First-principles data

HISS predicts that interstitial O near the interfaces of the Si(001)/SiO₂/HfO₂ stack (0.1 Å into the amorphous SiO2 from interface 2, the first interface of SiO2 with HfO2, bonded to 1 Hf + 1 O + 1 Si at charge 0, bonded to 1 Hf + 1 Si at charge -2) (remark: one site in one model; shallow levels aren't counted; the defect moves or rebonds away from this site; its depth differs with its charge) has a stable charge across the gap of Si of -2 e.